Calculated properties

byströmite (MgSb₂O₆)
functional: r2SCAN meta-GGA
modulus of rigidity: 107 GPa
modulus of elasticity in tension: 270 GPa

HfTi₃C₃N [No. 6]
functional: r2SCAN meta-GGA
modulus of rigidity: 202 GPa
modulus of elasticity in tension: 483 GPa

ScPt4Zn11 [P4/mmm]
functional: DFT (PBEsol)
modulus of rigidity: 54 GPa
modulus of elasticity in tension: 144 GPa

Sr₂Bi₂O₇ [No. 74]
functional: r2SCAN meta-GGA
modulus of rigidity: 65 GPa
modulus of elasticity in tension: 165 GPa

CaScPd6 [P4/mmm]
functional: r2SCAN meta-GGA
modulus of rigidity: 41 GPa
modulus of elasticity in tension: 112 GPa

Li5Cd2N3 [R-3m]
functional: r2SCAN meta-GGA
modulus of rigidity: 35 GPa
modulus of elasticity in tension: 92 GPa

Ti₃V₂Si₃ [No. 193]
functional: r2SCAN meta-GGA
modulus of rigidity: 109 GPa
modulus of elasticity in tension: 267 GPa

MgRhSn₂ [No. 14]
functional: r2SCAN meta-GGA
modulus of rigidity: 25 GPa
modulus of elasticity in tension: 69 GPa

Sc₈Ag₄Ga₃Sn [No. 123]
functional: r2SCAN meta-GGA
modulus of rigidity: 36 GPa
modulus of elasticity in tension: 95 GPa

Ti3AlB4N2 [P63/mmc]
functional: r2SCAN meta-GGA
modulus of rigidity: 237 GPa
modulus of elasticity in tension: 548 GPa

ThTaN3 [R3c]
functional: r2SCAN meta-GGA
modulus of rigidity: 83.7 GPa
modulus of elasticity in tension: 221 GPa

Ga₅Cr₇O₁₇ [No. 63]
functional: r2SCAN+U
modulus of rigidity: 55 GPa
modulus of elasticity in tension: 145 GPa

CrZr₃₀TiO₁₅N₃₃ [No. 1]
functional: r2SCAN meta-GGA
modulus of rigidity: 91 GPa
modulus of elasticity in tension: 237 GPa

Cs₅Nb₁₄O₂₀ [No. 139]
functional: DFT (PBEsol)
modulus of rigidity: 51 GPa
modulus of elasticity in tension: 128 GPa

SrYPd₆B [No. 216]
functional: r2SCAN meta-GGA
modulus of rigidity: 34 GPa
modulus of elasticity in tension: 93 GPa

Cs₃Ga₃Te₂S₄ [No. 15]
functional: r2SCAN+rVV10
modulus of rigidity: 7 GPa
modulus of elasticity in tension: 18 GPa

Ti₅Os₈Sn₃ [No. 221]
functional: r2SCAN+rVV10
modulus of rigidity: 143 GPa
modulus of elasticity in tension: 364 GPa

NiTe₃ [No. 10]
functional: r2SCAN+rVV10
modulus of rigidity: 22 GPa
modulus of elasticity in tension: 57 GPa

CsBa₃Nb₄O₁₃ [No. 123]
functional: r2SCAN meta-GGA
modulus of rigidity: 53 GPa
modulus of elasticity in tension: 135 GPa

CuMg₈Zn₆AlTe₁₆ [No. 121]
functional: r2SCAN meta-GGA
modulus of rigidity: 18 GPa
modulus of elasticity in tension: 47 GPa

Mg₃Rh₂Pd₂Bi [No. 129]
functional: r2SCAN meta-GGA
modulus of rigidity: 22 GPa
modulus of elasticity in tension: 58 GPa

ScHf₁₃As₁₄ [No. 173]
functional: r2SCAN meta-GGA
modulus of rigidity: 74 GPa
modulus of elasticity in tension: 186 GPa

Cu2InO4 [I41/a]
functional: r2SCAN+U+rVV10
modulus of rigidity: 72 GPa
modulus of elasticity in tension: 192 GPa

Na2LiNbO4 [P2/c]
functional: r2SCAN meta-GGA
modulus of rigidity: 55 GPa
modulus of elasticity in tension: 137 GPa

AgZn₂BSe₄ [No. 121]
functional: r2SCAN meta-GGA
modulus of rigidity: 30 GPa
modulus of elasticity in tension: 79 GPa

Ti₂TcO₆ [No. 136]
functional: r2SCAN+U
modulus of rigidity: 110 GPa
modulus of elasticity in tension: 286 GPa

CaNiSb [No. 62]
functional: r2SCAN meta-GGA
modulus of rigidity: 45 GPa
modulus of elasticity in tension: 113 GPa

Ta₄WSe₂ [No. 139]
functional: r2SCAN+D4
modulus of rigidity: 47 GPa
modulus of elasticity in tension: 119 GPa

TiSi2-type TiGe₂
functional: r2SCAN meta-GGA
modulus of rigidity: 92 GPa
modulus of elasticity in tension: 221 GPa

CsScO2 [R-3m]
functional: r2SCAN meta-GGA
modulus of rigidity: 58 GPa
modulus of elasticity in tension: 146 GPa

La3OsSbSiO2Br [P4/nmm]
functional: r2SCAN+rVV10
modulus of rigidity: 36 GPa
modulus of elasticity in tension: 93 GPa

FeVO₃ [No. 148]
functional: r2SCAN+U
modulus of rigidity: 91 GPa
modulus of elasticity in tension: 240 GPa